{"formula": "cubic diamond (C)", "case": "point defect Sc_C, total magnetization (μB): 0 for q = +1, 1 for q = 0", "xc": "r²SCAN", "remark": "the spin is unsure; may be a broken-symmetry spin state; this method missed its lab check", "transition level ε(+1/0) measured from the VBM [eV]": 0.38, "transition level ε(+1/0) measured down from the CBM [eV]": 3.98}